Computed values

lanthanum-doped wurtzite Ga0.75Sc0.25N (2.08% of cation sites), 0 GPa, Ga35Sc12LaN48 quasirandom supercell, single configuration; DFT-LDA (remark: not checked against measurements); longitudinal acoustic velocity along c (open circuit) 7.14 km s⁻¹
the reaction CH2CC* → CHCC* + H* on Si-terminated IrSi(011) (axes b < a < c); optB88-vdW//rev-vdW-DF2 (remark: not checked against measurements); energy change of the surface reaction, each species adsorbed on its own 0.56 eV
B-tantalum(V) oxide, Cu_i defect; r2SCAN meta-GGA; copper Bader net charge at a total defect charge of +3 1.45 e; copper Bader net charge at a total defect charge of +2 1.23 e; copper Bader net charge at a total defect charge of +1 0.83 e
Si2N2O (Cmc21), Zn on Si's site, charge +1, spin 3/2, about C1 symmetry, nucleus: Si with 1 O at 1.61 Å and 3 N at 1.70 to 1.74 Å, 1.74 Å from the atom with the most spin, mean of 3 alike; PBEsol on HSE06 geometries (remark: not fully relaxed); Voronoi spin population of the atom 0.000 electrons
perovskite modification of PbTiO3, (001) epilayer, +1% equibiaxial strain, Amm2, pseudocubic axes chosen so that a ≤ b; DFT (PBEsol) (remark: not checked against measurements); lattice constant a 4.031 angstrom; b-axis lattice constant 4.031 angstrom; lattice parameter c 3.854 angstrom; V/f.u. 62.61 Å3; average inter-octahedral bond angle at the shared anions 166.2 deg
clean Mo(110) surface, inhibitor layer of methanesulfonic acid (bound by MeSO3H → CH3SO3* + ½ H2), slab cell with a surface area of 1.54 nm²; optB88-vdW//r²SCAN+rVV10 (remark: r2SCAN+rVV10 missed its lab check on layers' densities and losses); reaction energy per molecule for raising the grafting density from 0 to 0.7 nm⁻² -2.60 eV; reaction energy per molecule for raising the grafting density from 0.7 to 1.3 nm⁻² -2.62 eV; reaction energy per molecule for raising the grafting density from 1.3 to 2 nm⁻² -2.67 eV; reaction energy per molecule for raising the grafting density from 2 to 2.6 nm⁻² -2.54 eV; reaction energy per molecule for raising the grafting density from 2.6 to 3.3 nm⁻² -2.62 eV; reaction energy per molecule for raising the grafting density from 3.3 to 3.9 nm⁻² -2.71 eV
atomic O adsorbed on chlorinated α-Al2O3(0001), with 5.1 terminal Cl and 5.1 bridging OH per nm², surface concentration 0.73E14 cm-2; r²SCAN+rVV10 (remark: at best metastable, as a reacted form is lower in r2SCAN+rVV10; a bond of the surface opens); slab deformation energy 4.01 eV; interaction energy of the deformed adsorbate and surface -5.72 eV; nonlocal vdW term of the adsorption energy -0.11 eV; ΔE_ZPE on adsorption 0.10 eV; largest harmonic wavenumber of the adsorbed species 823 cm^-1
InGaZnO4 (indium gallium zinc oxide) (P2/m), Sb_Ga defect, Ga and Zn ordered in rows, charge +1, spin 1/2, about Cs symmetry, nucleus: Ga with 4 O at 1.87 to 1.91 Å, 3.28 Å from the atom with the most spin; DD-PBE0 on HSE06 geometries (remark: this charge is never the stable one); ⁶⁹Ga quadrupole coupling constant -11.5 MHz; Voronoi spin population of the atom 0.004 electrons
InAs (F-43m) with 6.25% of the As atoms replaced by Ge (1.1×10²¹ cm⁻³), regular array of uncharged dopant atoms, r2SCAN+rVV10-optimized cell of the undoped host, spin-orbit effects omitted; HSE06 on r²SCAN geometries (remark: not checked against measurements); number of mobile holes per impurity atom 1; calculated bandgap of the undoped material 0.382 eV
orthorhombic (Pca2_1) Hf0.5Zr0.5O2(111) ferroelectric capacitor with Ru(0001) electrodes at zero bias, 6 cation layers, ordered alloy, hcp Ru strained to match the film, abrupt interfaces, single domain, P referenced to cubic fluorite, 1/2 extra N per outermost cation at the top interface, P pointing toward that interface; PBEsol with a finer k-mesh on r²SCAN+rVV10 geometries (remark: the same calculation in HSE06 missed its lab check); φBn at the interface where P points from the electrode into the film 1.61 eV; electron SBH at the interface on the head side of the polarization vector 1.90 eV; p-type SBH (polarization away from the interface) 2.42 eV; Schottky barrier for holes ΦBp (P toward the contact) 2.13 eV
Si(NH2)3-NHSiF3 + H2O reaction in aqueous solution (Si–N cleavage, silicon nitride cluster model), microsolvated by 3 additional waters, in pure water, associative channel; ωB97M-V/SMD//B3LYP-D4 (remark: this method missed its lab check; probably overstates the barrier, as another protonated group would leave first; ωB97M-V's Si-N barriers are far below those from measured etch rates); gas-phase electronic energy term in the Gibbs free energy barrier ΔG‡ at 25 °C 25.5 kJ mol⁻¹; continuum solvation correction ΔΔG_solv to the free-energy barrier at 25 °C 60.8 kJ mol⁻¹; ΔZPVE term in ΔG‡ (25 °C) -3.5 kJ mol⁻¹; ΔH‡_thermal (25 °C, excl. ZPE) -5.6 kJ mol⁻¹; entropic contribution (−TΔS‡) to the Gibbs free energy of activation at 25 °C 13.6 kJ mol⁻¹
CH3CNHCH3* dissociation to CH3CNHCH2* + H* at the (10-15) surface of ruthenium; rev-vdW-DF2; dTS(C-H), breaking bond 1.48 angstrom; TS imaginary mode frequency with a frozen slab (absolute value) 940 cm^-1; net adsorbate charge at the transition state from Bader analysis -0.28 e; ZPE(TS) − ZPE(reactant state) -0.16 eV
GeF2Br2 → GeFBr2 + F (gas phase); B2GP-PLYP-D3(BJ)//ωB97X-D3(BJ) (remark: not checked against measurements); bond cleavage energy at 0 K 5.05 eV
gaseous TaCl4(OEt), name: tetrachloro(ethoxo)tantalum; ωB97X-D3(BJ); maximum Cl–Ta–O valence angle 117 deg
single Ir adatom at an Ti-substituted B-type step of Ir(111), with every second edge atom replaced by Ti; transition-state theory on r²SCAN+rVV10 (remark: this method missed its lab check on barriers; the adatom is metastable, as it's lower once it enters or rearranges the surface; the added element's arrangement is assumed); downhill hop rate across the step edge, per path, 25 °C 34 s⁻¹; downhill hop rate across the step edge, per path, 100 °C 4900 s⁻¹; downhill hop rate across the step edge, per path, 250 °C 1.5e+06 s⁻¹; downhill hop rate across the step edge, per path, 400 °C 3.4e+07 s⁻¹
ZrO2(-111) (monoclinic, clean surface), ordered monolayer of the amine C4H11N (R-NH2 → RNH2*, R = butyl), 1-molecule cell, 2.25 molecules/nm²; r²SCAN+rVV10 on rev-vdW-DF2 geometries (remark: this kind of calculation missed its lab check; such changes were mostly too negative); work function shift ΔΦ on coating (vacuum-level step, excluding band bending) -1.35 eV